Computed values

Crystal; Case; Functional; Remark; C_Q(¹⁷O) [MHz]
low-density a-InGaZnO4 model with ρ = 5.24 g·cm⁻³; "O atom (bonded to 3 In and 1 Zn; 3.85 Å from the defect) at interstitial H (charge -1; as a hydroxyl; nearest metals Ga at 2.3 Å, Zn at 2.6 Å, Ga at 2.7 Å, Ga at 3.0 Å and In at 3.6 Å)"; HSE06 on r2SCAN geometries; "such values missed their lab check; a learned potential made the glass; metals trap two of the electrons, and in HSE06 such forms are almost never as stable as charge +1"; 4.25